Calculated properties

Formula & Space group & Case & Method & Remark & Calculated band gap [eV] & measured \\
\hline
ordered SnSe$_{0.5}$Te$_{0.5}$ & No. 8 & under uniaxial strain of +0.75% in the [001] direction & DFT (PBEsol) & - & 0.00 & - \\
AgO$_4$I & No. 121 & +2.4% equibiaxial strain in (001) & PBE+D3 & doubtful: the gap is so narrow that the bands may be crossed or inverted & 0.11 & unstrained AgO4I (I41/a): band gap = 1.69 eV (direct) \\
Ge$_2$SiN$_4$ & No. 9 & -1.5% equibiaxial strain in (001) & B3LYP & - & 4.57 & - \\
CrO3 & Ama2 & -3.6% biaxial strain in the (001) plane, other dimensions held & DFT (PBE) & - & 1.84 & unstrained CrO3 (Ama2): optical gap = 2.0 eV \\
ordered Si$_{0.25}$Ge$_{0.75}$O$_2$ & No. 5 & under uniaxial strain of +1% in the [010] direction & DFT (PBEsol) & - & 3.74 & - \\
Zr$_3$Si$_3$P$_8$ & No. 174 & at a pressure of 20 GPa & DFT-LDA & - & 0.00 & - \\
MnCoNi$_6$ & No. 25 & under uniaxial strain of +2% in the [010] direction & r2SCAN meta-GGA & - & 0.00 & - \\
V$_6$CN$_5$ & No. 10 & -1% equibiaxial strain in (001) & DFT-LDA & - & 0.00 & - \\
ZrMnSn$_2$ & No. 25 & ferromagnetic (100) planes stacked antiferromagnetically & DFT (PBEsol) & - & 0.00 & - \\
AlB$_6$As$_7$ & No. 42 & - & PBE+D3(BJ) & - & 0.00 & - \\
ZnSnO$_2$ & No. 74 & - & HSE06@PBE & - & 2.03 & - \\
H4NF & P63mc & +0.5% biaxial strain in the (0001) plane & DFT-LDA & - & 6.02 & - \\